{"compound": "InGaZnO₄ in the amorphous state", "system": "O atom (neighbours Ga at 1.87 Å (which has 4 O), Zn at 1.93 Å (4 O), In at 2.08 Å (5 O); 2.76 Å from the defect) at an O vacancy (charge +2; the missing O was bonded to 2 In and 1 Zn; nearest metals Zn at 2.0 Å, In at 2.1 Å, In at 2.3 Å, Zn at 2.7 Å and Zn at 3.1 Å), 1 eV broadening, energies calibrated against the measured ZnO peak", "method": "LAK with a full core hole on r2SCAN geometries", "remark": "not checked against measurements; a learned potential made the glass", "peak cross-section of the O K-edge absorption (1st of 3 peaks) [Mb]": 1.01, "peak cross-section of the O K-edge absorption (2nd of 3 peaks) [Mb]": 0.91, "peak cross-section of the O K-edge absorption (3rd of 3 peaks) [Mb]": 0.49}